Calculations on AgSnSeF (space group P4/nmm) with r²SCAN yield a conduction-band effective mass of 0.66 m0. Calculations on CsNaAsH (space group P3m1) with r²SCAN yield a conduction-band effective mass of 0.29 m0. Calculations on Li₃H₃As₂ (space group Pm) with r²SCAN (remark: doubtful) yield a conduction-band effective mass of 0.56 m0. With r²SCAN, we obtain for Cs2NaAlBr6 (space group Fm-3m) a conduction-band effective mass of 0.37 m0. Calculations on Ba2Cu2SSe2 (space group C2/m) with GGA-PBEsol (remark: doubtful) yield a conduction-band effective mass of 0.32 m0. Calculations on Ca4TiSiO8 (space group Cmmm) with TASK (remark: doubtful) yield a conduction-band effective mass of 1.28 m0. Calculations on Ba₃In₂O₅Se (space group P4/mmm) with GGA-PBEsol yield a conduction-band effective mass of 0.17 m0. Calculations on CsRbKIrBr₆ (space group F4̄3m) with LAK yield a conduction-band effective mass of 0.66 m0. Calculations on Cs₂Al₂SeS₃ (space group Pm) with vdW-DF-cx yield a conduction-band effective mass of 0.36 m0. Calculations on Ga₄AlP₄As (space group Imm2) with optB86b-vdW yield a conduction-band effective mass of 0.21 m0. Calculations on In₄GaAlN₆ (space group P3m1) with r²SCAN yield a conduction-band effective mass of 0.08 m0. Calculations on RbIrS₂ (space group R3̄m) with r²SCAN yield a conduction-band effective mass of 0.39 m0.